First-principles data

compound; symmetry; case; method; electronic density of states near the Fermi level (within about 0.2 eV) [states/eV per atom]
(110)-oriented Ta₂WMo surface; P4/mmm; 4.5 Å film; BEEF-vdW; 1.299
MgPt₂Si₂; C2/m; -; r2SCAN; 0.259